Compound & Space group & System & Method & Result \\
\hline
AsCrCs & P4/nmm & - & r²SCAN+rVV10 & mean atomic volume 28 Å^3/atom \\
Fe4HfSb & F-43m & - & r²SCAN & ρ 9.97 g/cc; energy relative to competing phases 85 meV per atom; cohesive energy of the solid 4.72 eV/atom; density of states at the Fermi level 0.21 per eV per atom \\
AuBa5Bi2 & I4/mcm & - & GGA-PBE & ρ 6.33 g/cc; energy relative to competing phases 71 meV per atom; cohesive energy of the solid 2.93 eV/atom; density of states at the Fermi level 0.96 per eV per atom \\
AgCl3Fe & Cc & - & r²SCAN+rVV10 & mean atomic volume 21 Å^3/atom \\
F3Pb & R-3m & - & r²SCAN & net magnetic moment μ 0.0 μ_B/atom \\
Na2InSbS4 & R-3m & - & r²SCAN & formation enthalpy -0.9 eV/atom \\
Bi3Br9Ga2Te3 & C2/m & no spin & r²SCAN+D4 & mean atomic volume 37 Å^3/atom \\
cobaltous sulfide & P4_2/mnm & - & r²SCAN & net magnetic moment μ 0.0 μ_B/atom \\